Simulation summary

Compound, System, Functional, Remark, Solute segregation energy to the lowest-energy site from a substitutional site in bulk Mo (negative if bound) [eV]
Pb at the Σ9 (114)[1-10] symmetric tilt grain boundary in bcc Mo, one solute atom per 0.84 nm², RPBE, the same calculation in r2SCAN missed its lab check, -1.87